Computed values

Calculations on AlGa2P3 in Cm with PBEsol yield an energy difference ΔE with respect to the Cmc21 arrangement having 44% dissimilar-atom pairs of 0.136 meV atom⁻¹.